DFT results

formula	symmetry	system	method	remark	formation energy from the elements [eV/atom]
Au2WS4	I-42m	-	r²SCAN+rVV10	-	-0.29
HfTa2AlC4	No. 1	58% unlike-species pairs, P1 ordering	PET-MAD-S 1.6 (machine-learned potential)	-	-0.62
InGaSe2Te	No. 8	-	HSE06+D3(BJ)	doubtful: it includes the strain energy of another functional's geometry	-0.48
CsMg4SbBi2	P4/mmm	-	r²SCAN+D3(BJ)	doubtful: it includes the strain energy of another functional's geometry	-0.55
TiFeNiGa	No. 216	-	PET-OMat-S (machine-learned potential)	not the ground state	-0.43
Ni3Cu6Sn2Bi	P3m1	-	DFT-PBEsol	-	0.06
Cu2SiTe3	No. 9	-	DFT (LDA)	doubtful: it includes the strain energy of another functional's geometry	0.08
Ga4Al4N5As3	No. 156	-	r²SCAN+rVV10	doubtful: it includes the strain energy of another functional's geometry	-0.57
Pd3Ag2Sb	No. 65	-	OFR2	-	-0.21
Ba4Zn6TlSiSn8	No. 121	-	r²SCAN+SOC	doubtful: it includes the strain energy of another functional's geometry	-0.40
Fe2Ru4InGa	P4/mmm	-	SevenNet-l3i5 (machine-learned potential)	-	0.00
MgSc2Co	No. 123	-	DFT (LDA)	-	-0.25
Hf2SnS4Se2	No. 156	-	rev-vdW-DF2	-	-1.22
PtNi2CuAl4	No. 99	-	MACE-MPA-0 (machine-learned potential)	-	-0.62
CrNi5	Cmmm	-	DFT-PBEsol	-	-0.01
ordered VZr0.5Ti0.5Si2	No. 6	-	WC	doubtful: it includes the strain energy of another functional's geometry	-0.60